Calculated properties

According to DFT-r2SCAN, an H atom (neighbours Ga at 1.67 Å (which has 4 O), In at 2.00 Å (5 O); nearest O at 2.46 and 2.53 Å) at an O vacancy holding one H (charge 0; as H on metal; the missing O was bonded to 3 In and 1 Ga; nearest metals Ga at 1.9 Å, In at 2.3 Å, In at 2.5 Å, In at 2.8 Å and In at 2.9 Å) in a-InGaZnO4 (low density, 5.53 g/cc) (remark: not checked against measurements; a learned potential made the glass; this form is never the stable one in HSE06) has an isotropic ¹H hyperfine coupling of 23.3 MHz, a principal ¹H hyperfine value (smallest in size) of 21.5 MHz, a principal ¹H hyperfine value (middle in size) of 22.3 MHz and a principal ¹H hyperfine value (largest in size) of 26.1 MHz.